Task: estimate the DFT-PBEsol result for Y2ScAlN4 (I-4m2).
Answer: atomic volume 12.3 A^3/atom

Q: What does DFT-PBEsol give for WCrOs (Imma, #74) (fixed WCrFe cell)?
A: The DOS near EF (about ±0.2 eV) is 0.770 states/eV per atom.